Simulation summary

We ran r²SCAN+rVV10 on the band of the Mo-F stretch of F bonded to Mo (mixed with the bend of OH bonded to two Al; the lower in wavenumber of 2 such; one mode per cell) at the reacting site before the step O-H* + O-MoF5* → (O)2MoF4* + HF (earlier: MoF6 binds at O-H and loses F as HF) on hydroxylated α-Al2O3(0001), with 15.3 bridging OH per nm² (1.4 nm² cell) (remark: such values missed their lab check in r2SCAN+rVV10; less sure, as it couples to atoms that were held) and found that its band position (harmonic approximation) is 577 cm-1.
We ran rev-vdW-DF2 + harmonic transition-state theory on inward diffusion of H at the Ir(100) surface (1.7 H atoms/nm², from its most stable site up to 2.15 Å deep to that 2.15 to 4.3 Å deep, no tunneling) (remark: the real surface reconstructs, unlike this one) and found that its log₁₀ rate constant (s⁻¹) at 200 °C is 8.9, its log₁₀ rate constant (s⁻¹) at 300 °C is 9.6 and its log₁₀ rate constant (s⁻¹) at 400 °C is 10.0.
We ran CCSD(T)//ωB97X-D3(BJ) on the gas-phase DEA pathway from XeF2 to F plus a XeF⁻ ion consisting of weakly bound subunits (remark: not checked against measurements) and found that its thermochemical threshold E_th(0 K) is -0.97 eV.
We ran scalar-relativistic Hartree-Fock on the isolated neutral Sc–Mn diatomic system (most stable electronic state found, E = 0 for the dissociated atoms) (remark: not checked against measurements) and found that its potential energy of interaction with the atoms 0.5 Å apart is 1003.4 eV, its potential energy of interaction with the atoms 0.6 Å apart is 537.1 eV, its potential energy of interaction with the atoms 0.7 Å apart is 292.7 eV, its potential energy of interaction with the atoms 0.8 Å apart is 169.8 eV, its potential energy of interaction with the atoms 0.9 Å apart is 104.0 eV and its potential energy of interaction with the atoms 1 Å apart is 67.23 eV.
We ran RPBE//rev-vdW-DF2 on Cl loss from adsorbed MoO2NCl to give MoO2N* and Cl* on β-Mo2N(001) with Mo/N termination (remark: this method puts whole depositions too far uphill) and found that its reaction energy relative to isolated adsorbed species, without coadsorbate interactions is -0.12 eV.
We ran ωB97M(2)//PBE0-D3(BJ) on the gas-phase reaction SiBr(OMe)3 → Si(OMe)3 + Br and found that its ΔH_diss(298 K) of the bond is 433.3 kJ mol⁻¹.
When [NbOF3(OH)(H2O)]- in aqueous media (distorted octahedral, S = 0) is calculated with B3LYP-D4/C-PCM with no outer waters, the O-H bond distance (most positive H) is 0.971 Å, the zero point energy E_ZP is 118.8 kJ mol⁻¹ and the coordination number of Nb is 6.
When the reaction Ti(C6H6)* → Ti(cyclo[CCHCHCHCHCH])* + H* on Al-terminated Al3Ti(110) is calculated with rev-vdW-DF2 (remark: this method puts whole depositions too far uphill), the reaction energy relative to isolated adsorbed species, without coadsorbate interactions is 0.76 eV.
We ran r²SCAN+rVV10 on rescaled rev-vdW-DF2 geometries on substitutional F at a top-layer Si site of the Si-terminated IrSi(011) surface (F relaxes to an off-site position, axes chosen so that b < a < c) (remark: the same calculation in rev-vdW-DF2 missed its lab check on pure metals; metastable, as a structure with a displaced host atom lies lower) and found that its substitution energy ΔE_sub (F source: HF gas minus 0.5 H2, Si sink: solid Si) is 2.53 eV and its impurity segregation energy, E(this site) − E(same site type 4.5 Å deep) is -1.90 eV.
We ran B2GP-PLYP-D3(BJ)//ωB97X-D3(BJ) on the gas-phase dissociative electron attachment e⁻ + W(NtBu)2 → W(NtBu) + NtBu⁻ (remark: not checked against measurements; spin-contaminated) and found that its thermochemical threshold E_th(0 K) is 5.47 eV.
When an In atom (bonded to 5 O at 2.04 to 2.19 Å) in non-crystalline In–Ga–Zn oxide with [In]:[Ga]:[Zn] = 2:2:1 (quenched structure 7, no defects) is calculated with r²SCAN with semicore states (remark: such values missed their lab check, which had only other elements; a learned potential made the glass; the sign means little, as η is near 1), the C_Q(¹¹⁵In) is 323 MHz.
When dissociative ionization of gas-phase AsO(OH)2 by electron impact to give As(OH)2⁺ + O + 2e⁻ is calculated with CCSD(T)//ωB97X-D3(BJ) (remark: not checked against measurements), the thermochemical threshold E_th(0 K) is 11.12 eV.
When HF-assisted hydrolysis of the Si–N bond in the silicon nitride cluster model Si(OH)3-NH2 in aqueous solution (with 3 extra explicit water molecules and 1 M etchant, via an associative route) is calculated with r²SCAN-D4/SMD//B3LYP-D4 (remark: this method missed its lab check), the reactant-complex free energy at 25 °C, referenced to the free reactants is -10.9 kJ mol⁻¹, the Gibbs free energy of the first transition state (Si-O bond formation) relative to the separated reactants at 25 °C is 4.8 kJ mol⁻¹, the relative Gibbs energy of the intermediate adduct (25 °C, separated reactants taken as zero) is -12.7 kJ mol⁻¹, the Gibbs free energy of TS2 (Si–N bond cleavage with H transfer) relative to the separated reactants at 25 °C is 2.7 kJ mol⁻¹ and the ΔG_PC relative to isolated reactants (T = 25 °C) is -72.7 kJ mol⁻¹.
We ran scalar-relativistic r²SCAN on the isolated neutral B–Ag diatomic system (most stable electronic state found, E = 0 for the dissociated atoms) (remark: not checked against measurements) and found that its potential energy of interaction with the atoms 0.4 Å apart is 922.4 eV, its potential energy of interaction with the atoms 0.45 Å apart is 672.6 eV, its potential energy of interaction with the atoms 0.5 Å apart is 504.0 eV, its potential energy of interaction with the atoms 0.6 Å apart is 295.4 eV, its potential energy of interaction with the atoms 0.7 Å apart is 170.4 eV and its potential energy of interaction with the atoms 0.8 Å apart is 98.08 eV.
When the third transition state in the aqueous cleavage of the Si-N bond of Si(NH2)3-N(SiH3)2 (a cluster model of silicon nitride) by H2F3⁻ (3 further explicit waters, etchant at 1 mol/L, associative path; at this point: Si-N breaks) is calculated with ωB97M-V/SMD//B3LYP-D4, the Si-N Wiberg bond order (bond to the leaving group) is 0.21, the intrinsic atomic orbital (IAO) charge on the Si center is 1.81 e and the IAO atomic charge on the departing N atom is -1.16 e.
When the gas-phase dissociative ionization e⁻ + MoPhF5 → MoF5 + Ph⁺ + 2 e⁻ is calculated with r²SCAN-D4//ωB97X-D3(BJ) (remark: not checked against measurements), the thermochemical threshold E_th(0 K) is 9.89 eV.
When LiTaO3 (R3c) (LiNbO3-type structure, in compression along [2-1-10], other stresses relaxed) is calculated with r2SCAN meta-GGA, the σ_true (compression positive) at compressive strain ε = 0.8% is 1.77 GPa, the σ_true (compression positive) at compressive strain ε = 2% is 4.40 GPa, the σ_true (compression positive) at compressive strain ε = 4% is 8.77 GPa, the σ_true (compression positive) at compressive strain ε = 6% is 13.0 GPa, the σ_true (compression positive) at compressive strain ε = 8% is 17.1 GPa and the σ_true (compression positive) at compressive strain ε = 10% is 20.9 GPa.
We ran r²SCAN+rVV10 on pyridine adsorbed on bare Si0.5Ge0.5(100), with buckled dimers (p(2×2)) (coverage 0.82 per nm², intact) (remark: this method missed its lab check; one random arrangement of the alloy) and found that its ΔE_ads (negative means binding) is -1.95 eV.
When dissociation of adsorbed I2 into 2 I adatoms on the Si-terminated NbSi2(10-12) surface is calculated with rev-vdW-DF2 (remark: the saddle is mainly another motion than the bond's breaking), the I–I distance at the transition state (breaking bond) is 3.03 Å, the ν_imag of the transition state (magnitude, slab frozen) is 13 cm-1, the transition-state net Bader charge of the adsorbate is -0.41 e and the zero-point energy correction to the forward activation energy is 0.00 eV.
We ran PBEsol ΔSCF on r²SCAN+rVV10 geometries on an F atom (bonded to Ta; F-Ta 1.87 Å; one of 4 alike) of intact adsorbed TaF5 on silicon (100) surface in the 2×1 reconstruction with one hydrogen atom bonded to each dimer atom (θ = 0.85 nm⁻²) (remark: its lab check passed, but had no case like this; less sure, as electrons probably drifted into a level that the hole pulls down) and found that its F 1s core ionization energy (relative to the vacuum level of the surface with no adsorbate, calibrated using one experimental peak) is 690.54 eV.
We ran transition-state theory on optB88-vdW//r²SCAN+rVV10 on (dimethylamino)trimethylsilane adsorbed on ruthenium (0001) surface with an ordered (2×2) oxygen adlayer in hcp hollows at 1/4 monolayer coverage (1.01 nm² periodic slab model) (remark: not checked against measurements) and found that its E_a(molecular desorption, 250 °C) in the Arrhenius rate law is 0.96 eV, its log10 of the rate coefficient for molecular desorption in s⁻¹ at 150 °C is 7.1, its log10 of the rate coefficient for molecular desorption in s⁻¹ at 250 °C is 9.3, its log10 of the rate coefficient for molecular desorption in s⁻¹ at 350 °C is 10.8 and its log10 of the rate coefficient for molecular desorption in s⁻¹ at 450 °C is 11.8.
We ran binary-encounter-Bethe (BEB) theory on Hartree-Fock orbitals with an ωB97M-V threshold on gaseous SiHCl (name: chlorosilylene) and found that its peak total electron-impact ionisation cross-section is 7.20 Å².
When the reaction iPr-amd* → CH3CH(CH3)NC(CH3)NC(CH3)CH3* + H* on Ni-terminated δ-Ni2Si(100) (axes b < a < c) (iPr-amd: N,N'-diisopropylacetamidinate) is calculated with RPBE//rev-vdW-DF2, the barrier height from the adsorbed reactant to the transition state is 0.93 eV.
When an In atom (bonded to 5 O at 2.06 to 2.43 Å) in InGaZnO4 (amorphous, low density, 5.53 g/cm³) (quenched structure 6, no defects) is calculated with r²SCAN with semicore states (remark: such values missed their lab check, which had only other elements; a learned potential made the glass), the C_Q(¹¹⁵In) is -277 MHz.